Computed values

formula  symmetry  case  method  remark  result  measured
Li2Mg2P3O9N  P213  phosphorus-site vacancy  HSE06  -  transition level above valence band (+3/+1) 2.45 eV; transition level below conduction band (+3/+1) 5.01 eV  -
As2TeSe2  C2/m  substitutional germanium impurity at the arsenic site, site 4i at 0.3 0 0.86  HSE06  -  transition level above valence band (+1/0) 0.34 eV; transition level below conduction band (+1/0) 0.66 eV; transition level above valence band (0/-1) 0.39 eV; transition level below conduction band (0/-1) 0.61 eV  -
PdGeS3  C2/m  germanium interstitial  DD-RSH-CAM  further charges may be stable  transition level above valence band (+2/+1) 1.25 eV; transition level below conduction band (+2/+1) 1.49 eV; transition level above valence band (+1/0) 1.29 eV; transition level below conduction band (+1/0) 1.44 eV  -
BeSeO3·H2O  P212121  Cu on Be's site  r2SCAN with HSE06 band edges  -  transition level above valence band (-2/-3) 6.45 eV; transition level below conduction band (-2/-3) 0.13 eV  -
black phosphorus  -  substitutional silicon impurity  HSE06  -  transition level above valence band (0/-1) 0.02 eV; transition level below conduction band (0/-1) 0.51 eV  -
C (carbon)  Fd-3m  substitutional boron impurity  r2SCAN with HSE06 band edges  -  transition level above valence band (0/-1) 0.28 eV; transition level below conduction band (0/-1) 5.03 eV  C (diamond, Fd-3m): defect level above the valence band 370 meV (for B, shallow acceptor), defect level above the valence band 0.368 eV (for B, acceptor ionization energy)
B-niobium pentoxide  C2/c  substitutional sulfur impurity at the oxygen site, site 8f at 0.11 0.45 0.97  r2SCAN with HSE06 band edges  further charges may be stable  transition level above valence band (+4/0) 2.57 eV; transition level below conduction band (+4/0) 1.50 eV  -
Na2Ga2GeO6  C2/m  sodium-site vacancy  DD-RSH-CAM  further charges may be stable  transition level above valence band (+1/0) 1.87 eV; transition level below conduction band (+1/0) 5.30 eV  -
Ba3P6O6N8  P-3  nitrogen interstitial  r2SCAN with HSE06 band edges  further charges may be stable  transition level above valence band (-1/-2) 2.03 eV; transition level below conduction band (-1/-2) 4.00 eV  -
Sb2TeSe2  R3m  selenium-on-antimony antisite defect, site 3a at 0 0 0  HSE06  -  transition level above valence band (0/-1) 0.16 eV; transition level below conduction band (0/-1) 0.49 eV  -
cubic indium phosphide  F-43m  substitutional titanium impurity at the indium site  HSE06  -  transition level above valence band (+1/0) 0.59 eV; transition level below conduction band (+1/0) 0.83 eV  InP (F-43m): defect level below the conduction band 0.63 eV (for Ti, donor, substitutional, DLTS), defect level below the conduction band 0.63 eV (for Ti, deep donor, Ti3+/Ti4+ transition)
TaVO5  P21/c  vanadium-site vacancy, site 4e at 0.15 0.74 0.56  r2SCAN with HSE06 band edges  -  transition level above valence band (+3/+2) 1.87 eV; transition level below conduction band (+3/+2) 1.74 eV  -
Zn3BeO4  Pmn21  zinc interstitial  r2SCAN with HSE06 band edges  further charges may be stable  transition level above valence band (+1/0) 3.43 eV  -
orthorhombic dicalcium silicide  -  silicon-site vacancy  HSE06  further charges may be stable  transition level above valence band (+2/+1) 0.50 eV; transition level below conduction band (+2/+1) 0.21 eV  -
chalcopyrite BeSnAs2  I-42d  Be on Sn's site  HSE06  further charges may be stable  transition level above valence band (0/-1) 0.03 eV; transition level below conduction band (0/-1) 1.31 eV; transition level above valence band (-1/-2) 0.12 eV; transition level below conduction band (-1/-2) 1.21 eV  -
HgRh2Se4  Fd-3m  Ni on Rh's site  HSE06  -  transition level above valence band (0/-1) 0.23 eV; transition level below conduction band (0/-1) 0.72 eV  -